Calculated properties

At the PBEsol level, PbLa2O4 (space group Cmcm) shows an enthalpy of formation of -2.71 eV/atom. According to HSE06+D3, monoclinic RhTeCl (space group C2/m) (remark: doubtful) has an electron effective mass of 0.45 mₑ. At the PBEsol level, beta-CoGa (at 10 GPa) shows a theoretical energy gap of 0.00 eV. According to PET-OMAD-S (machine-learned potential), tetragonal BePb₄S₃Se₂ (space group I4/mmm) has an enthalpy of formation of -0.44 eV/atom. According to r²SCAN+rVV10, La3Se4 (space group R-3m) has a crystal density of 5.524 g cm⁻³, a mean nearest-neighbour distance of 2.962 Å, a unit-cell edge length a of 4.385 Å, a c-axis length of 39.68 Å and a mean distance between the lanthanum site and the 6 closest atoms of 3.046 Å. At the r2SCAN level, Co6HfZr2Si6 (space group C2/m) shows a density of electronic states g(E) within roughly 0.4 eV on either side of the Fermi level of 0.496 states/eV per atom. According to optB88-vdW, orthorhombic CaZn₂O₃ (space group Immm) has a theoretical smallest direct gap of 1.893 eV. At the HSE06+D3(BJ) level, orthorhombic C₁₂H₁₄Ru (space group P2₁2₁2₁) (at 4.5 GPa) (remark: doubtful: the cell isn't fully relaxed) shows a theoretical energy gap of 4.04 eV.